First-principles data

| Formula | Space group | System | Method | Electron-phonon mass enhancement parameter λ | Electron mean free path at 300 K [nm] |
|---|---|---|---|---|---|
| delafossite PdCoO2 | R-3m | +3.6% shear strain between [11-20] and [0001] | PBEsol | 0.053 | 46.86 |